| Compound | Case | Theory | Remark | Electric quadrupole interaction constant C_Q(⁶⁷Zn) [MHz] | EFG asymmetry parameter η |
|---|---|---|---|---|---|
| reduced-density amorphous InGaZnO4 (ρ = 5.24 g cm⁻³) | Zn atom (neighbours O at 1.86, 1.87 and 2.04 Å; nearest metal Zn at 3.18 Å; 3.69 Å from the defect) at interstitial H (charge +1; as a hydroxyl; nearest metals Zn at 2.4 Å, Zn at 2.4 Å, In at 2.7 Å, In at 2.7 Å and In at 2.7 Å) | HSE06 on r2SCAN geometries | such values missed their lab check; a learned potential made the glass | 49.0 | 0.70 |